compound & space group & method & incompressibility [GPa] \\
\hline
Ni3Ge2 & P63/mcm & r²SCAN & 173 \\
Ti-Co compound Ti3Co2 & P4/mmm & r²SCAN & 145 \\
Sc3Ti2Ge3 (scandium titanium germanide) & P63/mcm & r²SCAN & 100 \\
Li-Mg-Pt compound LiMgPt2 & Fm-3m & r²SCAN & 126 \\
Ta-Ni-Pd compound TaNiPd2 & I4/mmm & LDA & 261 \\
Ra4ThO6 (radium thorium oxide) & R-3c & r²SCAN & 66 \\
Ba2NiPtO6 (barium nickel platinum oxide) & Pmn21 & r2SCAN+U & 81 \\
Li4CaMo3O12 (lithium calcium molybdenum oxide) & P2/c & r²SCAN & 81 \\
Na3La8CuNb4O24 & P-1 & r²SCAN & 115 \\
Na3Ti8N12 & P-3m1 & r²SCAN & 144 \\
GaThO & R-3m & PBEsol & 115 \\
KSm3Ni2Cu6Si6As2 & P-4m2 & r²SCAN & 70 \\